DFT results

formula, case, method, remark, result
gaseous SeS, name: selenium monosulfide, CCSD(T)//ωB97X-D3(BJ), -, adiabatic EA 1.82 eV
gaseous AsH2(CF3), name: (trifluoromethyl)arsine, ωB97M-V//ωB97X-D3(BJ), not checked against measurements; the ion is at best metastable, adiabatic EA -0.28 eV; vertical detachment energy (VDE) of the anion 1.34 eV
gaseous ScCl2(OMe2), name: dichloro(dimethyl ether)scandium, ωB97M-V//ωB97X-D3(BJ), not checked against measurements; a ground state's spin is unsure; spin-contaminated, adiabatic EA 0.12 eV
gaseous Zn(NHtBu)2, name: bis(tert-butylamido)zinc, PBE0-D3(BJ)//ωB97X-D3(BJ), not checked against measurements; the ion is at best metastable, adiabatic EA -0.11 eV; vertical detachment energy (VDE) of the anion 0.88 eV
gaseous SbMe(NCO), name: (isocyanato)(methyl)antimony, ωB97M-V//ωB97X-D3(BJ), not checked against measurements, adiabatic EA 1.52 eV
gaseous MoO, name: molybdenum monoxide, r2SCAN-D4//ωB97X-D3(BJ), not checked against measurements; a ground state's spin is unsure, adiabatic EA 0.88 eV; vertical detachment energy (VDE) of the anion 0.87 eV
gaseous Hf(NMe2)2(NEtMe), name: bis(dimethylamido)(ethylmethylamido)hafnium, r2SCAN-D4//ωB97X-D3(BJ), not checked against measurements; more diffuse functions might bind the anion more, adiabatic EA 0.07 eV; vertical detachment energy (VDE) of the anion 0.14 eV
gaseous FSO3H, name: fluorosulfonic acid, CCSD(T)//ωB97X-D3(BJ), not checked against measurements, adiabatic electron affinity (AEA) with the anion as a loose complex of fragments 2.18 eV; vertical detachment energy of the anion (weakly bound fragments) 4.25 eV
gaseous Te(NHMe), name: (methylamido)tellurium, ωB97M-V//ωB97X-D3(BJ), not checked against measurements, adiabatic EA 1.55 eV
gaseous CF3CH2CF3, "name: 1,1,1,3,3,3-hexafluoropropane", ωB97M-V//ωB97X-D3(BJ), not checked against measurements; the ion is at best metastable, AEA with rearrangement upon electron attachment -0.55 eV; vertical detachment energy of the rearranged negative ion 3.27 eV
gaseous Sn(NCO)3, name: tris(isocyanato)tin, ωB97M-V//ωB97X-D3(BJ), not checked against measurements, adiabatic EA 4.38 eV
gaseous TiCl(OH)2, name: chlorodihydroxotitanium, PBE0-D3(BJ)//ωB97X-D3(BJ), not checked against measurements; a ground state's spin is unsure, adiabatic EA 0.66 eV; vertical detachment energy (VDE) of the anion 1.25 eV
gaseous Zr(OEt)4, name: tetraethoxozirconium, ωB97M-V//ωB97X-D3(BJ), not checked against measurements; the ion is at best metastable, adiabatic EA -0.48 eV; vertical detachment energy (VDE) of the anion 0.99 eV
gaseous GaH3(SMe2), name: (dimethyl sulfide)trihydridogallium, CCSD(T)//ωB97X-D3(BJ), not checked against measurements; the ion is at best metastable; a dipole-bound anion wouldn't show in this basis, adiabatic electron affinity (AEA) with the anion as a loose complex of fragments -0.16 eV
gaseous HfCpH2, name: (cyclopentadienyl)dihydridohafnium, ωB97M-V//ωB97X-D3(BJ), not checked against measurements; a ground state's spin is unsure, adiabatic EA 0.37 eV; vertical detachment energy (VDE) of the anion 0.48 eV